Calculated properties

- trigonal Hf<sub>20</sub>VAg<sub>3</sub>Sn<sub>12</sub> (space group P-31m): r2SCAN meta-GGA V/N 20.8 A^3/atom
- monoclinic Ag<sub>2</sub>CdSnSeS<sub>3</sub> (space group Cm): DD-r²SCANH with spin-orbit coupling calculated E<sub>gap</sub> 1.28 eV
- orthorhombic HgIn<sub>4</sub>Se<sub>3</sub> (space group Pmn2<sub>1</sub>): r²SCAN+rVV10 theoretical density 5.78 g/cm^3, energy relative to competing phases 124 meV per atom, cohesive energy (E<sub>coh</sub>) 2.80 eV/atom
- R-phase BiFeO<sub>3</sub>, (11-20) facet: r²SCAN+rVV10 surface energy γ 1.32 J/m^2